First-principles data

LDA predicts that F6 Li1 Rb1 Zr1 in #149 has a shear modulus (VRH average) of 12.72 GPa, a VRH-averaged elastic modulus E of 33.87 GPa, an elastic constant C11 of 56.82 GPa, an elastic constant C12 of 29.71 GPa and an elastic constant C13 of 23.97 GPa.
MACE-MPA-0 (machine-learned potential) gives Cd1 Mg2 Se4 Zn1 in #115 (+2% (110) biaxial strain) a cell volume per atom of 27.3 Å³ per atom.